## RhCoTa in C2/m
PET-OMat-S (machine-learned potential) results
lowest optical phonon at the zone centre (negative if imaginary): 101.7 cm⁻¹